Within vdW-DF, Hf₂Sr₃S₇ (I4/mmm) (remark: doubtful: it includes the strain energy of another functional's geometry) is found to have a ΔEf of -2.16 eV/atom.
Within optB88-vdW, InLuS₃ (Cmc2₁) (remark: doubtful: it includes the strain energy of another functional's geometry) is found to have a ΔEf of -1.50 eV/atom.
Ni₅GeSi (P4/mmm) was studied in PBEsol, where its ΔEf equals -0.40 eV/atom.
Within SevenNet-l3i5+D3(BJ) (machine-learned potential), LuAlO₃ (R-3c) is found to have a ΔEf of -3.21 eV/atom.
Ti5Ga3 (Cmmm) was studied in LDA, where its ΔEf equals -0.45 eV/atom.
Within r2SCAN, BiO2 (C2/c) is found to have a ΔEf of -1.13 eV/atom.
Within PET-OMat-S (machine-learned potential), RbLiIrCl6 (P-31c) is found to have a ΔEf of -1.29 eV/atom.
Ti3IrN (Pm-3m) was studied in PBEsol, where its ΔEf equals -1.18 eV/atom.
Within HSE06, SnCuZr₆ (Pm-3) (remark: doubtful: it includes the strain energy of another functional's geometry) is found to have a ΔEf of -0.17 eV/atom.
Cu₂HPSe₄ (P1) was studied in PBEsol, where its ΔEf equals -0.09 eV/atom.
Within r2SCAN, K₆H₂ClF₃ (Cm) is found to have a ΔEf of -1.90 eV/atom.
Within PBEsol, CrCdTlF₆ (P312) is found to have a ΔEf of -2.28 eV/atom.
Within PBEsol, Cu3BiS4 (P-43m) is found to have a ΔEf of -0.24 eV/atom.
AlAu₆Pd (P4/mmm) was studied in r2SCAN (remark: doubtful: it includes the strain energy of another functional's geometry), where its ΔEf equals -0.14 eV/atom.
Ti3WN6 (Cmc21) was studied in PBEsol, where its ΔEf equals -1.09 eV/atom.
Zn₂Ru₂LaC (P4/mmm) was studied in optB88-vdW, where its ΔEf equals -0.32 eV/atom.